First-principles data

## MoB$_{2}$P$_{4}$ (No. 156)
DFT (r2SCAN) results
crystal density: 4.22 g/cm^3
cohesion energy: 4.98 eV/atom